r2SCAN predicts that Mg segregated to the coincidence interface between Ru(0001) and Si-terminated 3C-SiC(111) (one solute atom per 0.76 nm², matched at 4:3 surface cells, rotated by 30°, SiC strained by 1.4% and 1.4%) (remark: not checked against measurements; an idealized interface, with no sites tried inside the SiC) has a solute segregation energy to the free Ru fracture surface relative to a substitutional site in bulk Ru (negative if bound) of -1.73 eV. r2SCAN gives S segregant at the N-terminated Ru(0001)/TiN(111) coincidence interface (one solute atom per 1.01 nm², matched at 16:13 surface cells, rotated by 13.9°, TiN strained by 0.3% and 0.3%) (remark: not checked against measurements; an idealized interface, with no sites tried inside the TiN) a solute segregation energy to the free TiN fracture surface relative to a substitutional site in bulk Ru (negative if bound) of -1.53 eV.